DFT results

compound & space group & functional & rigidity modulus [GPa] & elastic modulus [GPa] \\
\hline
monoclinic Pr₃Ni₄Ga₂ & C2/m & DFT (r2SCAN) & 26 & 73 \\
monoclinic Ag₂HgSnTeSe₃ & Cm & DFT (r2SCAN) & 13 & 35 \\